Simulation summary

Q: What does r2SCAN+SOC give for vanadium at the Ti position in MgTiCu4In2 [P4/mmm] (1 in 4)?
A: The electronic DOS in a window of about ±0.4 eV centered on the Fermi energy is 0.353 states/eV per atom.

Task: estimate the LDA result for Sn substituting for Al (site 6 of 6) in Al6PAsSb4 [P1] (1 in 24) (remark: doubtful: it includes the strain energy of another functional's geometry).
Answer: energy of substitution 1.38 eV

Q: What does HSE06 give for a neutral Cu interstitial defect in SrZn2F6 [C2/m] (36-atom cell)?
A: The calculated widest gap in the density of states around EF is 3.139 eV and the calculated occupied-unoccupied gap is 0.000 eV.

Q: What does HSE12 give for a neutral Be vacancy (site 2 of 2) in BeZnSe2 [Cm] (32-atom cell) (remark: doubtful)?
A: The cell spin magnetic moment is 2 μ_B.

Q: What does PBE0 give for a neutral Si vacancy (site 2 of 7) in SnGe4Si7 [P3m1] (36-atom cell) (remark: doubtful: the moment doesn't fit the electron count, so bands are partly filled on this k-mesh)?
A: The calculated occupied-unoccupied gap is 0.000 eV, the cell spin magnetic moment is 1 μ_B and the maximum local spin moment is 0.142 μ_B.

Q: What does HSE06 give for La substituting for Sr in Sr2Zn4AlSn3 [P-4m2] (1 in 8) (remark: doubtful)?
A: The electronic DOS in a window of about ±0.4 eV centered on the Fermi energy is 0.189 states/eV per atom.

Task: estimate the r2SCAN+D3(BJ) result for Cl at the S position (10-fold site) in Sr2Bi2O2S3 [C2/m] (1 in 9).
Answer: calculated widest gap in the density of states around EF 1.673 eV and calculated occupied-unoccupied gap 0.000 eV

Task: estimate the BEEF-vdW result for the (100) surface of VNbO4 [Cmm2] (9.9 Å film).
Answer: electronic DOS in a window of about ±0.2 eV centered on the Fermi energy 0.376 states/eV per atom, spin polarisation in the vicinity of the Fermi level 44.00 % and maximum local spin moment 1.913 μ_B